r2SCAN+rVV10//rev-vdW-DF2 predicts that the reaction Mo(CH2CHCH2)Cp(CO)2* + H* → MoCp(CO)2* + CH3CHCH2* on Mo(321) (remark: the same calculation in rev-vdW-DF2 missed its lab check; the saddle is only one stage's, and another may be higher; a lower path, on which other bonds change too, may exist; the barrier may be far too high, as the path may not begin at the reactant's lowest pose; DFT didn't follow the whole path) has an activation barrier from the separately adsorbed reactants of 2.19 eV.

B2GP-PLYP-D3(BJ)//ωB97X-D3(BJ) gives gaseous ReS3⁺ (singlet, cation of: rhenium trisulfide) an electronic energy of the triplet relative to the singlet of 0.58 eV.

DFT (LDA) predicts that polar orthorhombic (Pca21) Hf0.5Zr0.5O2 with Ti on 6.25% of the cation sites ((111) film at +2% biaxial strain, one quasi-random Hf15Zr15Ti2O64 cell, uniform polarization reversal through the tetragonal structure) (remark: the same calculation in r2SCAN+rVV10 missed its lab check; real films switch at far lower fields) has an intrinsic coercive field from the path's steepest slope (forward) of 10.8 MV/cm and an intrinsic coercive field from the path's steepest slope (backward) of 10.7 MV/cm.

PBE0-D3(BJ) on r2SCAN+rVV10 geometries gives the reaction Si-H + HCl → Si-Cl + H2 of one molecule with one Si-H bond in Si40C44H60 model of a-SiC:H at 42 at% H (at one 1.49 Å bond picked for a low transition state and for a low product, with the attacked Si bonded to 1 H and 3 C, and the leaving H to 1 Si) (remark: the same calculation in r2SCAN+rVV10 missed its lab check on reaction energies; the glass is a bond-switching model) a reaction energy (from the free gas and the empty glass, with the by-product removed to the gas, negative if favourable) of -1.07 eV.

transition-state theory on optB88-vdW//r2SCAN+rVV10 predicts that the reaction N-H* + SiMe2(NMe2)2 → N-SiMe2(NMe2)* + HNMe2 (SiMe2(NMe2)2 = bis(dimethylamino)dimethylsilane) on a-Si3N4 slab terminated by NH2 (4.3 nm⁻²) and NH (4.3 nm⁻²) (supercell area 1.16 nm², p_gas = 10 Pa) (remark: r2SCAN+rVV10 missed its lab check on sticking probabilities; its edge-sharing tetrahedra may be unusually reactive; one patch of a glass that a learned potential made; the slab has a lower form) has a Arrhenius activation energy of the reaction from the adsorbed state (250 °C) of 1.42 eV, a log10 of the rate constant of the reaction from the adsorbed state in s⁻¹ (250 °C) of -2.4, a log10 of the reverse rate constant in s⁻¹ (250 °C) of -4.2 and a log10 of the reaction probability per collision (250 °C) of -12.8.

ωB97M-V/SMD//B3LYP-D4 predicts that the aq. reaction producing CH4 + SiF2(OH)2 from SiF(OH)2(CH3) + HF (un-ionized molecules at 1 M in pure water, without explicit solvation) (remark: checked against only a few measurements; the continuum hydrates HF too weakly) has a Gibbs energy of reaction at 25 °C of -122.6 kJ/mol and an electronic energy of reaction of -120.8 kJ/mol.

harmonic transition-state theory on r2SCAN+rVV10//rev-vdW-DF2 gives the fragmentation of surface-bound Mo(CO)2 into surface-bound Mo(CO) and CO on the (001) face of beta-Mo2N terminated by molybdenum and nitrogen (remark: the same calculation in rev-vdW-DF2 missed its lab check on barriers; the surface itself rearranges; the saddle has no imaginary mode on a rigid slab) a log10 of the forward rate constant in s⁻¹ (200 °C) of 1.9, a log10 of the forward rate constant in s⁻¹ (300 °C) of 3.8 and a log10 of the forward rate constant in s⁻¹ (400 °C) of 5.2.

ωB97M-V//ωB97X-D3(BJ) predicts that the process e⁻ + TaF(OH) → TaF⁻ + OH (DEA, gas phase) (remark: not checked against measurements; a ground state's spin is unsure) has a thermochemical threshold energy at 0 K of 4.75 eV.